Task: estimate the SevenNet-l3i5 (machine-learned potential) result for the (010) surface of PtPdGeSi (No. 26) (film thickness 12.3 Å).
Answer: E_surf 1.5 J/m^2

Q: What does GGA-PBEsol give for the (001) surface of Ta3Ge4Si2 (C2) (13.4 Å film)?
A: The E_surf is 2.3 J/m^2.

Task: estimate the GGA-PBEsol result for the (010) surface of TaWMo3 (No. 8) (film thickness 4.5 Å).
Answer: E_surf 3.1 J/m^2

Q: What does PET-MAD-S 1.6 (machine-learned potential) give for the (100) surface of ordered TiSe0.5S0.5 (No. 44) (film thickness 4.9 Å)?
A: The E_surf is 1.3 J/m^2.

Task: estimate the GGA-PBE result for the (010) surface of chalcostibite-type CuSbSe2 (film thickness 8.1 Å).
Answer: E_surf 0.2 J/m^2

Task: estimate the GGA-PBEsol result for the (001) surface of ordered W0.4Mo0.6 (No. 12) (film thickness 8.1 Å).
Answer: E_surf 3.8 J/m^2

Q: What does r2SCAN meta-GGA give for the (11-20) surface of AgCrS2 (R3m) (3.5 Å film) (remark: doubtful: it includes the strain energy of another functional's geometry)?
A: The E_surf is 0.6 J/m^2.

Q: What does MACE-MPA-0 (machine-learned potential) give for the (10-10) surface of Nb2GaC (No. 194) (film thickness 10.7 Å)?
A: The E_surf is 2.3 J/m^2.

Q: What does GGA-PBE give for the (11-20) surface of Cd2Be2S3Te (P3m1) (7.8 Å film)?
A: The E_surf is -0.1 J/m^2.

Q: What does r2SCAN meta-GGA give for the (11-20) surface of ordered CdS0.2Te0.8 (No. 160) (film thickness 9.2 Å) (remark: doubtful: it includes the strain energy of another functional's geometry)?
A: The E_surf is 0.2 J/m^2.

Q: What does DFT-LDA give for the (110) surface of VMn (Pm-3m) (6.0 Å film) (remark: doubtful)?
A: The E_surf is 3.6 J/m^2.

Task: estimate the GGA-PBEsol result for the (001) surface of Ni (Fm-3m) (8.7 Å film).
Answer: E_surf 2.6 J/m^2
When Ni (Fm-3m) is measured, the mean surface energy is 1.94 J/m² (at melting point, in vacuum, zero creep).

Task: estimate the GGA-PBEsol result for the (010) surface of GaAlO3 (No. 9) (film thickness 5.6 Å).
Answer: E_surf 1.1 J/m^2

Q: What does GGA-PBEsol give for the (110) surface of face-centered cubic Ti (film thickness 8.6 Å)?
A: The E_surf is 2.1 J/m^2.
When Ti (phase not stated) is measured, the mean surface energy is 1.7 J/m² (high temperature, printed temperature unit doubtful).

Task: estimate the GGA-PBEsol result for the (111) surface of delta′-LiAl3 (No. 221) (film thickness 11.6 Å).
Answer: E_surf 0.9 J/m^2

Q: What does PET-OMAD-S (machine-learned potential) give for the (11-20) surface of AgCu2Sn (No. 187) (film thickness 4.1 Å)?
A: The E_surf is 1.0 J/m^2.